Calculated properties

* CoSi in P213, cubic, free-standing 3.07 nm thick (100) film, 56 atomic layers, both faces Co/Si-terminated and cut 1.32 Å above the next Co/Si layer, 300 K, current along the less conductive in-plane <100> axis, by projection on atomic spheres: r2SCAN (remark: magnetic here, unlike the bulk, perhaps spuriously; functionals differ widely on its moments) proportion of conductance from surface states in the ballistic limit (weight within 5 Å of the surface exceeding 75%) 35 %
* Re in P63/mmc, hexagonal, free-standing 2.95 nm thick (10-11) film, 28 atomic layers, both faces Re-terminated and cut 0.35 Å above the next layer, 300 K, current along [1-210], by projection on atomic spheres: r2SCAN proportion of conductance from surface states in the ballistic limit (weight within 5 Å of the surface exceeding 75%) 9 %